Computed values

Q: What does revPBE give for the FeB-type YNi(010) surface (8.1-Å-thick slab)?
A: The work function φ is 3.25 eV.

Q: What does DFT-PBE give for LuNaSSe (I4_1md, #109)?
A: The calculated largest eigenvalue gap in the neighborhood of the Fermi level is 1.973 eV and the calculated E_gap (HOMO-LUMO) is 1.973 eV.

Task: estimate the DFT-r2SCAN result for the barium disilicide(11-20) surface (P6/mmm, #191) (12.3-Å-thick slab).
Answer: density of states within about 0.2 eV of the Fermi energy 0.345 states/eV per atom

Q: What does DFT-PBEsol give for BiSb3Te6 (Cm, #8)?
A: The density of states within about 0.4 eV of the Fermi energy is 0.176 states/eV per atom.